With ωB97M-V//r2SCAN+rVV10, we obtain for octafluorocyclobutane adsorbed on bare β-Si3N4(0001) (molecular adsorption, coverage 0.67 nm⁻²) (remark: not checked against measurements; the surface is metastable, as it has a lower form; at best metastable, as a reacted form is lower in r2SCAN+rVV10) a ΔE_ads (negative means binding) of -0.70 eV.

With B3LYP-D4/C-PCM, we obtain for the aqueous cleavage of the Si-O bond of Si(C6H5)(OH)2-OSiH3 (a cluster model of a low-k film or a silane's monolayer) by H3PO4 (3 further explicit waters, etchant at 1 mol/L, associative path) (remark: this method missed its lab check) a free energy difference at 25 °C between the two points that fix the ωB97M-V barrier (upper minus lower) of 70.1 kJ mol⁻¹.